SrHfO3 (perovskite, 8 f.u. cell, 4 Ca in place of Sr), one quasi-random cell, stress-free, space group Pm, pseudocubic axes a ≤ b ≤ c by PBEsol (remark: the same calculation in PBEsol on the r2SCAN+rVV10 structure missed its lab check) → optical relative permittivity parallel to a 4.41, optical dielectric constant along the b axis 4.44, ε^∞_cc 4.48
Hf1 O4 Zr1 [Pc], oxygen vacancy (V_O), on the O site with 2 Hf + 2 Zr neighbours at a mean 2.19 Å, net spin 1 μB at charge -1 and 0 μB at charge -2 by HISS (remark: such barriers missed their lab check, and real ones can be far lower) → classical barrier for electron capture at charge state -1 (configuration-coordinate diagram) 0.03 eV, ΔE_b for e⁻ capture (Marcus), initial charge state -1 0.03 eV
the second intermediate in the aqueous cleavage of the Ge-O bond of GeCl2(OH)-OGeH3 (a cluster model of GeO2) by F⁻, 3 further explicit waters, etchant at 1 mol/L, associative path; at this point: adduct by B3LYP-D4/C-PCM → interatomic distance r(Ge-O) for the bond to the departing group 1.835 angstrom, new Ge–F bond length 1.845 angstrom, new bond–leaving group bond angle 91 degrees
monoclinic HfO2, iron substitutional on hafnium (Fe_Hf), net spin 5 μB at charge -1 and 4 μB at charge -2 by HISS (remark: such values missed their lab check) → relaxation energy in charge state -1, from the equilibrium geometry of charge state -2 1.04 eV, S_HR in charge state -1, from the geometry of charge state -2 18, effective phonon energy ħΩ in charge state -1, along the -1/-2 configuration coordinate 51 meV, relaxation energy in charge state -2, from the equilibrium geometry of charge state -1 1.04 eV, S_HR in charge state -2, from the geometry of charge state -1 19, effective phonon energy ħΩ in charge state -2, along the -1/-2 configuration coordinate 48 meV
Ga7 Pt3 [Im-3m] by r²SCAN → unit-cell parameter a 8.796 angstrom; vs measured: a = 8.799 Å (Ir3Sn7 type (D8f))
Al2 Ti1 [Cmmm], with the a axis shorter than b by PBEsol (remark: not checked against measurements) → E_f(Schottky) per formula unit, defects at infinite separation 4.96 eV, exchange antisite (A_B + B_A) formation energy, defects far apart 2.23 eV, E_FP(Al) for a non-interacting vacancy and interstitial 5.68 eV, E_FP(Ti) for a non-interacting vacancy and interstitial 5.65 eV
[Pt(NH3)4]²⁺(aq), square planar, singlet by ωB97M-V/SMD//B3LYP-D4 with 12 explicit outer waters → total IAO charge on the outer water molecules 0.26 e
silicon dangling bond back-bonded to three oxygen atoms near the interface of SiO2 with Si(111), 4.8 Å into the amorphous SiO2 from interface 2, total charge 0, reaction: Si• + H2 → Si-H + H by r²SCAN + transition-state theory with a kT/h prefactor (remark: one path at one site in one model; the same calculation in HSE06 missed its lab check) → log10(k_forward [s⁻¹]), ZPE included, at 125 °C 10.1, log10(k_forward [s⁻¹]), ZPE included, at 400 °C 11.5
Mg-substituted polar orthorhombic Hf0.5Zr0.5O2 with Mg on 3.12% of cation sites and 1.56% of the O sites vacant to compensate it, (111) film at +2% biaxial strain, one quasi-random Zr16Hf15MgO63 cell, uniform polarization reversal with the polar and spacer layers swapping roles by r²SCAN (remark: the same calculation in r2SCAN+rVV10 missed its lab check; another path to the same state is lower; real films switch at far lower fields) → forward intrinsic coercive field (maximum-slope estimate from the switching path) 10.5 MV/cm, homogeneous-switching coercive field from the path's steepest slope, backward 8.7 MV/cm
wurtzite AlN [P63mc], vacancy of N, net spin 0 μB at charge +1 and 1 μB at charge 0 by HSE06 (remark: the carrier changes its orbital on the way; such barriers missed their lab check, and real ones can be far lower) → ΔE_b for e⁻ capture (Marcus), initial charge state +1 0.05 eV
Co at the coincidence interface of Cu(111) with Ta-terminated rock-salt TaN(111), one solute atom per 0.72 nm², matched at 13:9 surface cells, rotated by 13.9°, TaN strained by -2.3% and -2.3% by r²SCAN (remark: this method missed its lab check; an idealized interface, with no sites tried inside the TaN; the partner has distorted; the conductor would break within itself first) → effect of solute on work of separation, per solute atom, Rice-Wang (positive = cohesion-enhancing, negative = embrittling), Cu-side fracture surface carrying the solute 0.29 eV, work of separation with solute minus that without, per area (solute on the Cu side of the fracture) 0.06 J/m2
gas-phase dissociative ionization e⁻ + AlHEt2 → AlEt2 + H⁺ + 2 e⁻ by B2GP-PLYP-D3(BJ)//ωB97X-D3(BJ) (remark: not checked against measurements) → minimum energy thermochemically required for the reaction at 0 K 17.09 eV
gas-phase reaction Hf(NH2)(NMe2)3 → Hf(NMe2)3 + NH2 by PBE0-D3(BJ) (remark: not checked against measurements) → bond-breaking enthalpy at 298 K 428.8 kJ/mol, reaction entropy at 298 K and 1 bar 144 J/(mol K)
reaction O2* → 2 O* on Si-terminated NbSi2(10-12) by harmonic transition-state theory on r²SCAN+rVV10//rev-vdW-DF2 (remark: the same calculation in rev-vdW-DF2 missed its lab check on barriers; it probably has a faster way to split; no saddle, as the path falls straight to the products) → log10 of the forward rate coefficient in s⁻¹ at 200 °C 12.0, log10 of the forward rate coefficient in s⁻¹ at 300 °C 12.1, log10 of the forward rate coefficient in s⁻¹ at 400 °C 12.2, base-10 logarithm of the reactive sticking coefficient at 300 °C 0.0
the aqueous conversion of [Ga(C2H3O2)(OH)(H2O)4]⁺ (octahedral, singlet, ligand bound by 1 carboxyl O) to [Ga(C2H3O2)(OH)(H2O)3]⁺ (octahedral, singlet, ligand bound by 2 carboxyl O), balanced by liquid water; ligand, in any protonation state: acetate by ωB97M-V/SMD//B3LYP-D4 with no outer waters (remark: not checked against measurements) → standard Gibbs free energy change at 25 °C -1.2 kJ/mol
monoclinic (P21/c) ZrO2 with N on 3.12% of the anion sites and compensating vacancies on 1.56% of the O sites, clamped to the polar phase's (001) plane at +2% biaxial strain, in its own lowest orientation, Zr32O61N2 cell by r²SCAN+rVV10 → average Bader charge of Zr 2.67 e, average Bader charge of N -1.71 e, average Bader charge of O -1.34 e
MoSi2 [I4/mmm], stacking fault on (110), with a shift of 1/4[1-11], under 3% compressive strain along the plane's normal, counting the work against that constant stress by r²SCAN (remark: this method missed its lab check) → planar fault energy 186 mJ/m²
Hf0.5Zr0.5O2:Ti (Pca2₁, Ti on 6.25% of cation sites), (001) film at -2% biaxial strain, one quasi-random Hf15Zr15Ti2O64 cell, uniform polarization reversal with oxygen crossing the cation planes, through Pbcm by LDA (remark: not checked against measurements) → energy of the polarization-reversed state with respect to the starting state, for a fixed dopant arrangement 0.3 meV per formula unit, P_s along c (ΔP/2) 66.0 μC cm⁻²
Sr- and Ta-codoped o-ZrO2 (Pca2₁), Sr at 3.12% and Ta at 6.25% of the cation sublattice, stress-free, one quasi-random Zr29Ta2SrO64 cell by HSE06 (remark: not checked against measurements) → calculated E_gap (counting any defect levels) 5.27 eV
HfSiO4 [I41/amd], Sn on Hf's site, in its lowest form at each charge by DD-r²SCAN (remark: not checked against measurements) → defect relaxation volume in charge state -2 at E_F = E_VBM 18.3 Å3, relaxation volume (charge state -2, electron reservoir at the CBM) 10.5 Å3, change in formation energy per unit tensile biaxial strain in the (001) plane for charge state -2 with the Fermi level at the valence band maximum -367 meV/%, formation energy strain slope, uniaxial tension ∥ [100], q = -2, E_F − E_VBM = 0 -174 meV/%
single Mo adatom on 1.5% biaxially tensile-strained Co(0001) by RPBE (remark: the same calculation in r2SCAN+rVV10 missed its lab check on metal adatoms; functionals disagree on its spin) → atomic adsorption energy with respect to the isolated atom (negative means binding) -3.447 eV
amorphous InGaZnO4 generated with a cooling rate of 270 K/ps, Zn atom (bonded to 3 O; to 4 O without the defect; 2.53 Å from the defect) at an O vacancy holding two H (charge +2; as one H on metal and a hydroxyl; the missing O was bonded to 3 Zn; nearest metals Zn at 1.8 Å, Zn at 2.2 Å, Zn at 2.5 Å, Zn at 3.2 Å and In at 3.7 Å) by HSE06 on r²SCAN geometries (remark: such values missed their lab check; a learned potential made the glass) → QCC C_Q for Zn-67 45.9 MHz
SiClCH2CHCH2* → SiCH2CHCH2* + Cl* step on the Si-terminated RhSi(011) slab (MnP prototype, axes b < a < c) by RPBE//rev-vdW-DF2 (remark: not checked against measurements) → Δ_rE for separately adsorbed species -0.53 eV
N1 Ti1 [Fm-3m], fluorine interstitial (F_i), most stable site, F next to 4 Ti and 4 N, F taken from HF with release of H2 by r²SCAN+rVV10 on rescaled r²SCAN geometries (remark: not checked against measurements) → dissolution energy neglecting zero-point vibrations 5.12 eV, ΔE_sol (with r2SCAN ZPE correction) 5.11 eV
aqueous Zr(OH)3-OZr(OH)3 + H2PO4⁻ reaction (Zr–O cleavage, ZrO2 cluster model), 3 further explicit waters, etchant at 1 mol/L, a path on which the metal first binds the new group by ωB97M-V/C-PCM//B3LYP-D4 (remark: this method missed its lab check; the change with temperature is unreliable; the metal has fewer neighbors than in many solids, so may react far more easily than its film; the metal may hold too few waters; ωB97M-V's barriers on metals are below measured ones; forms with a further bridge, which can be much lower, were left out) → log10 of the Eyring rate constant per bond (s⁻¹) at 80 °C and 1 M etchant 2.0, log10 of the Eyring rate constant per bond (s⁻¹) at 160 °C and 1 M etchant 4.0
In-Ga-Zn oxide (amorphous, 1:2:1 metal atomic ratio), Ga atom (neighbours O at 1.80, 1.88, 1.88 and 1.89 Å; nearest metal Ga at 2.90 Å; 2.35 Å from the defect) at an O vacancy holding two H (charge +1; as H2; the missing O was bonded to 2 In, 1 Ga and 1 Zn; nearest metals Zn at 2.3 Å, In at 2.3 Å, In at 2.5 Å, Ga at 2.5 Å and In at 3.3 Å) by LAK on r²SCAN geometries (remark: a learned potential made the glass; this form is never the stable one in HSE06) → local s spin magnetization inside the PAW sphere 0.002 electrons, l = 1 projected spin population in the atom's PAW augmentation sphere 0.002 electrons, n_d↑ − n_d↓ in the atom's PAW sphere 0.004 electrons
gas-phase dissociative ionization e⁻ + MoO2(OMe) → MoO(OMe) + O⁺ + 2 e⁻ by CCSD(T)//ωB97X-D3(BJ) (remark: not checked against measurements; a large triples correction) → minimum energy thermochemically required for the reaction at 0 K 19.91 eV
gas-phase silylation RuCp2 + SiH4 → Ru(SiH3)Cp + CpH by ωB97M-V//ωB97X-D3(BJ) (remark: not checked against measurements) → H(products) − H(reactants) at 298 K 328.9 kJ/mol, molar Gibbs energy change on reaction at 100 °C and a pressure of 1 bar 299.8 kJ/mol, molar Gibbs energy change on reaction at 200 °C and a pressure of 1 bar 292.2 kJ/mol, molar Gibbs energy change on reaction at 300 °C and a pressure of 1 bar 284.5 kJ/mol, molar Gibbs energy change on reaction at 400 °C and a pressure of 1 bar 276.9 kJ/mol
solution-phase equilibrium C4H4NO2⁻ + [Ni(H2O)6]²⁺ ⇌ [Ni(C4H4NO2)(H2O)5]⁺ + H2O (solvent: water), ligand, in any protonation state: succinimidate by r²SCAN-D4/SMD//B3LYP-D4 with no outer waters (remark: the same calculation in ωB97M-V/SMD missed its lab check; the method's mean absolute error on like measurements is 8.8 log units) → log10 of the association constant at 25 °C 12.1
zinc-blende GaAs [F-43m], Be on Ga's site, charge -1, no free-carrier scattering, 1e20 defects/cm³ by r²SCAN + T-matrix and Boltzmann transport (remark: this method missed its lab check on dopants that give free carriers) → LTC at 300 K with the defect modelled solely by its mass difference ΔM 35.0 W/(m·K)
gaseous BH2I, name: iodoborane by ωB97M-V without VV10//ωB97X-D3(BJ) (remark: not checked against measurements) → isotropic static electronic polarizability 7.46 Å3
IrAl(s) formation via IrF6(g) + 3/2 Al(CH3)3(g) → IrAl(s) + 1/2 AlF3(g) + 9/2 CH3F(g) by RPBE//rev-vdW-DF2 (remark: this method missed its lab check, putting depositions too far uphill) → ΔE_el for the reaction -7.28 eV, Gibbs free energy of reaction at 200 °C and 1 bar partial pressure of each gas -8.41 eV, Gibbs free energy of reaction at 300 °C and 1 bar partial pressure of each gas -8.67 eV, Gibbs free energy of reaction at 400 °C and 1 bar partial pressure of each gas -8.92 eV